Simulation summary

When K₄SiO₄ in P2₁/c, monoclinic is calculated with r2SCAN, the frequency of the strongest IR mode is 851 1/cm, the intensity of the strongest IR band is 660 km/mol, the summed IR intensity ΣI_IR is 3608 km/mol and the highest polar LO phonon frequency is 919 1/cm.
We ran r²SCAN+SOC on Ca2GeSe3 in Immm and found that its number density of carriers of each sign without doping at 900 K is 1.3e+16 cm⁻³.
When n-type conduction in BaTiF₆ in R3̄m, rhombohedral is calculated with HSE06+SOC (remark: The electrons are so heavy that they may hop rather than move in bands, which the calculation assumes), the Seebeck coefficient α for a doping density of 1e+18/cm³ at room temperature is -776 uV/K, the Seebeck coefficient α for a doping density of 1e+19/cm³ at room temperature is -578 uV/K, the Seebeck coefficient α for a doping density of 1e+20/cm³ at room temperature is -380 uV/K and the Seebeck coefficient α for a doping density of 1e+21/cm³ at room temperature is -185 uV/K.
We ran r2SCAN on glaserite-type K₃ErV₂O₈ in P3̄m1, trigonal (remark: without LO-TO splitting) and found that its top zone-centre optical mode is 967 1/cm.